DFT results

tetragonal FeMn<sub>4</sub>V<sub>3</sub> in P4/mmm by DFT (r2SCAN) → V<sub>zz</sub>(Fe) -0.19 ×10²¹ V/m², EFG asymmetry (Fe) 0.00
orthorhombic CuCaRbF<sub>6</sub> in Imma by DFT (r2SCAN) → calculated E<sub>gap</sub> 1.49 eV
orthorhombic ordered Sr<sub>1.5</sub>Ca<sub>0.5</sub>Sb in Immm by r²SCAN+rVV10 → wavelength of the dip in R(λ) 670 nm, reflectivity at the dip wavelength 26 %
SrIr6In6 in Immm by DFT (r2SCAN) → atomic volume 18.8 A^3/atom